| crystal | space group | system | theory | remark | EA [eV] | experimental value |
|---|---|---|---|---|---|---|
| SrSnS2 (010) surface | P21/m | 10.4 Å film | PBEsol | - | 3.3 | - |
| B4CO4 (110) surface | I-4 | 12.1 Å film | HISS | - | 2.0 | - |
| BaAgBiSe3 (010) surface | P21/m | 8.5 Å film | HISS | - | 3.2 | - |
| La2ZnTiO6 (010) surface | P21/c | 5.6 Å film | HSE12s | - | 1.7 | - |
| Zn5SSe3Te | R3m | (11-20) surface, 4.0 Å film | r2SCAN | - | 3.0 | - |
| ordered AlP0.6As0.4 (010) surface | Cm | 7.8 Å film | PBEsol | - | 4.4 | - |
| Gd2S3-type Sc2O3 | Pnma | (100) surface, 8.4 Å film | mBEEF | - | 3.5 | - |
| ordered MoS0.5Te1.5 | C2/m | two-dimensional crystal, 1 layer | LDA | doubtful | 4.4 | - |
| ordered Mg0.8Zn0.2Se (100) surface | I-4m2 | 4.1 Å film | HSE06 | - | 3.0 | - |
| ordered Sb2S0.5Te2.5 | C2/m | two-dimensional crystal, 1 layer | rSCAN | - | 4.3 | - |
| SnO (010) surface | P212121 | 10.9 Å film | PBEsol | - | 3.8 | SnO (P4/nmm): electron affinity 3.8 eV (printed film about 4 nm thick, UPS) |
| Sr3SSe2 (11-20) surface | P-3m1 | 8.7 Å film | r2SCAN | - | 1.8 | - |